Within HSE06 hybrid DFT, Ir3SnPb2 (space group R32, no. 155) is found to have a density of states within about 0.4 eV of the Fermi energy of 0.341 states/eV per atom, a highest phonon frequency at q = 0 for the cell used in the calculation of 186.0 cm⁻¹ and a mixing energy relative to IrSn and IrPb in the P63/mmc structure of 1.600 meV atom⁻¹. Within r2SCAN meta-GGA, CrCuSi2Te6 (space group R3, no. 146) is found to have a density of states within about 0.4 eV of the Fermi energy of 0.457 states/eV per atom, a spin polarisation of the electronic states near the Fermi level of -0.11 % and a maximum atom-resolved spin moment of 3.219 μB. NbCrC2 (space group P4/mmm, no. 123) was studied in HISS, where its density of states within about 0.4 eV of the Fermi energy equals 0.122 states/eV per atom, its spin polarisation of the electronic states near the Fermi level equals -4.83 %, its highest phonon frequency at q = 0 for the cell used in the calculation equals 652.9 cm⁻¹, its maximum atom-resolved spin moment equals 2.596 μB and its mixing energy relative to NbC and CrC in the Fm-3m structure equals -83.31 meV atom⁻¹. Mg4CuAg3Al4 (space group P2/m, no. 10) was studied in DFT (PBEsol), where its density of states within about 0.4 eV of the Fermi energy equals 0.269 states/eV per atom, its Voigt–Reuss–Hill shear modulus equals 44.76 GPa, its Young's modulus (Voigt–Reuss–Hill average) equals 113.8 GPa, its highest phonon frequency at q = 0 for the cell used in the calculation equals 411.4 cm⁻¹, its mixing energy relative to MgCuAl and MgAgAl in the Imma structure equals 4.019 meV atom⁻¹ and its Poisson's ratio (Hill) equals 0.271. Within OFR2, Zr3Sn (space group Pm-3m, no. 221) is found to have a density of states within about 0.4 eV of the Fermi energy of 1.193 states/eV per atom. TaPtAl2 (space group Cmmm, no. 65) was studied in HSE06 hybrid DFT, where its density of states within about 0.4 eV of the Fermi energy equals 0.360 states/eV per atom and its highest phonon frequency at q = 0 for the cell used in the calculation equals 346.6 cm⁻¹. Within DFT (PBEsol), Zr2In (space group P63/mmc, no. 194) is found to have a density of states within about 0.4 eV of the Fermi energy of 1.032 states/eV per atom, a Voigt–Reuss–Hill shear modulus of 50.85 GPa, a Young's modulus (Voigt–Reuss–Hill average) of 131.9 GPa, a single-crystal elastic constant C11 of 182.2 GPa, a single-crystal elastic constant C12 of 97.09 GPa and a single-crystal elastic constant C13 of 51.59 GPa. Within r2SCAN meta-GGA, V2Pt3Zn (space group P4/mmm) is found to have a density of states within about 0.4 eV of the Fermi energy of 0.621 states/eV per atom. Ca2La4PdPt5 (space group I4/mmm, no. 139) was studied in DFT (PBEsol), where its density of states within about 0.4 eV of the Fermi energy equals 0.530 states/eV per atom, its Voigt–Reuss–Hill shear modulus equals 26.14 GPa, its Young's modulus (Voigt–Reuss–Hill average) equals 70.77 GPa, its highest phonon frequency at q = 0 for the cell used in the calculation equals 211.9 cm⁻¹, its mixing energy relative to CaLa2Pd3 and CaLa2Pt3 in the P4/mmm structure equals -3.118 meV atom⁻¹ and its Poisson's ratio (Hill) equals 0.354. Within DFT (PBEsol), TaZrN2 (space group P-62m) (on the lattice of TaNbN2) is found to have a density of states within about 0.4 eV of the Fermi energy of 0.447 states/eV per atom. Cu4Ni2Sn3Sb3 (space group R32, no. 155) (under biaxial strain of +2% in the (11-20) plane) was studied in HSE06 hybrid DFT, where its density of states within about 0.4 eV of the Fermi energy equals 0.335 states/eV per atom and its average in-plane stress (σxx + σyy)/2 (tensile > 0) equals 2.091 GPa. Within HSE06 hybrid DFT, Ba10SrLa (space group I4/mmm) is found to have a density of states within about 0.4 eV of the Fermi energy of 1.205 states/eV per atom. CoPd2Al3 (space group P4/mmm, no. 123) was studied in DFT (PBEsol), where its density of states within about 0.4 eV of the Fermi energy equals 0.411 states/eV per atom, its spin polarisation of the electronic states near the Fermi level equals 7.03 % and its maximum atom-resolved spin moment equals 0.422 μB. Within BEEF-vdW, La5Cu (space group P4/mmm, no. 123) is found to have a density of states within about 0.4 eV of the Fermi energy of 1.597 states/eV per atom. Within r2SCAN meta-GGA, Ti7MnGe4 (space group C2/m) is found to have a density of states within about 0.4 eV of the Fermi energy of 0.692 states/eV per atom. Within SCAN, Sr2Mg2PdPtSi4 (space group C222, no. 21) is found to have a density of states within about 0.4 eV of the Fermi energy of 0.332 states/eV per atom. ZrTiRuN3 (space group P312, no. 149) was studied in DFT (PBEsol), where its density of states within about 0.4 eV of the Fermi energy equals 0.486 states/eV per atom, its Voigt–Reuss–Hill shear modulus equals 135.5 GPa, its Young's modulus (Voigt–Reuss–Hill average) equals 351.4 GPa, its single-crystal elastic constant C11 equals 420.4 GPa, its single-crystal elastic constant C12 equals 185.7 GPa and its single-crystal elastic constant C13 equals 200.3 GPa. SrCu3S4 (space group Cmmm, no. 65) was studied in DFT (PBEsol), where its density of states within about 0.4 eV of the Fermi energy equals 0.326 states/eV per atom and its highest phonon frequency at q = 0 for the cell used in the calculation equals 370.2 cm⁻¹. Within r²SCAN+SOC, AgS2 (space group Pa-3, no. 205) is found to have a density of states within about 0.4 eV of the Fermi energy of 0.457 states/eV per atom. Within DFT (PBEsol), ZrV2N3 (space group P4/mmm) (on the lattice of ZrTi2N3) is found to have a density of states within about 0.4 eV of the Fermi energy of 0.815 states/eV per atom, a spin polarisation of the electronic states near the Fermi level of 21.32 % and a maximum atom-resolved spin moment of 0.705 μB. Within r²SCAN+SOC, Ir3Sn2Pb (space group R32, no. 155) is found to have a density of states within about 0.4 eV of the Fermi energy of 0.515 states/eV per atom and a mixing energy relative to IrSn and IrPb in the P63/mmc structure of 2.790 meV atom⁻¹. Within DFT (PBEsol), MgZr2N (space group C2/m) is found to have a density of states within about 0.4 eV of the Fermi energy of 0.599 states/eV per atom. Within OFR2, TiVB4 (space group P6/mmm) (1 + 1 superlattice) is found to have a density of states within about 0.4 eV of the Fermi energy of 0.320 states/eV per atom, a direction-averaged Drude plasma frequency of 5.526 eV, an unscreened plasma energy in the basal plane of 5.662 eV, a c-axis Drude plasma frequency of 5.243 eV, a direction-averaged ρλ of 8.957 10⁻¹⁶ Ω m² and a ρλ figure of merit for basal-plane transport of 8.375 10⁻¹⁶ Ω m². TaPt6Si4 (space group P-6m2, no. 187) was studied in r²SCAN+SOC, where its density of states within about 0.4 eV of the Fermi energy equals 0.396 states/eV per atom. La4Pt2CuAg5 (space group Fmm2, no. 42) was studied in HISS, where its density of states within about 0.4 eV of the Fermi energy equals 0.545 states/eV per atom. Within SCAN+rVV10, ZrIr2Pt (space group Cmmm) is found to have a density of states within about 0.4 eV of the Fermi energy of 0.402 states/eV per atom. Within HSE06 hybrid DFT, CuAuMg6Zn4 (space group Imm2, no. 44) is found to have a density of states within about 0.4 eV of the Fermi energy of 0.221 states/eV per atom and a highest phonon frequency at q = 0 for the cell used in the calculation of 308.2 cm⁻¹. Within HSE06 hybrid DFT, BaSrNi2O6 (space group Fm-3m, no. 225) (remark: doubtful) is found to have a density of states within about 0.4 eV of the Fermi energy of 0.301 states/eV per atom and a highest phonon frequency at q = 0 for the cell used in the calculation of 416.7 cm⁻¹. Within HSE12, MgMnPt2 (space group Pmmm, no. 47) is found to have a density of states within about 0.4 eV of the Fermi energy of 0.192 states/eV per atom and a maximum atom-resolved spin moment of 4.490 μB. Within r²SCAN-L, trigonal barium disilicide is found to have a density of states within about 0.4 eV of the Fermi energy of 0.282 states/eV per atom. Pt3Pd6TlCd2 (space group C2/m) was studied in HSE12s, where its density of states within about 0.4 eV of the Fermi energy equals 0.487 states/eV per atom. Ca3HfZr2Sb6 (space group Cm, no. 8) was studied in r2SCAN meta-GGA, where its density of states within about 0.4 eV of the Fermi energy equals 0.276 states/eV per atom, its highest phonon frequency at q = 0 for the cell used in the calculation equals 197.6 cm⁻¹ and its mixing energy relative to CaZrSb2 and CaHfSb2 in the R3m structure equals 0.119 meV atom⁻¹.